Computed values

(110)-oriented ordered Mg2.5Zn0.5Ga2 surface (P4/mmm), 9.3 Å film by rMS-RPBEl (remark: doubtful: it includes the strain energy of another functional's geometry) → surface energy 0.65 J/m²
(110)-oriented WRu2Zn surface (P4/mmm), 6.5 Å film by r²SCAN+D3(BJ)-ATM → surface energy 2.80 J/m²
LaTa2Fe3 (P4/mmm), (110) surface, 8.6 Å film by r2SCAN (remark: doubtful: the reference from which the result counts may be unsound) → surface energy 1.37 J/m²
B2 ZrCo (Pm-3m), (110) surface, 6.7 Å film by PBEsol (remark: not the ground state) → surface energy 1.75 J/m²
(001)-oriented yttrium disulfide surface (P21/c), 11.6 Å film by PBEsol → surface energy 0.88 J/m²
(110)-oriented CaZn2Al2 surface (P4/nmm), 6.2 Å film by HSE06 (remark: doubtful: it includes the strain energy of another functional's geometry) → surface energy 1.06 J/m²
V4MoIr5 (P4/mmm), (101) surface, 8.1 Å film by HSE06 (remark: doubtful: it includes the strain energy of another functional's geometry) → surface energy 2.95 J/m²
(100)-oriented ordered Mg0.4Zn0.6Se surface (I-4m2), 6.1 Å film by HSE06 → surface energy 0.44 J/m²
(11-20)-oriented Cs3K2AgSb2 surface (R-3m), 9.3 Å film by LDA (remark: doubtful: it includes the strain energy of another functional's geometry) → surface energy 0.37 J/m²
(010)-oriented Al2Ge2O7 surface (P21/c), 9.6 Å film by r2SCAN → surface energy 1.21 J/m²
(10-10)-oriented Mg2HfPt3 surface (P-3m1), 7.9 Å film by rev-vdW-DF2 (remark: doubtful: it includes the strain energy of another functional's geometry) → surface energy 1.74 J/m²
(010)-oriented MnFe2Ga surface (Immm), 4.0 Å film by PBEsol → surface energy 2.30 J/m²